Crystal	Symmetry	Theory	Density of states within about 0.4 eV of the Fermi level [states/eV per atom]	Spin polarisation near the Fermi level [%]	Largest spin moment on one atom [μB]
ScFeCo2Sb2	Pmn21	r²SCAN	0.457	42.35	3.087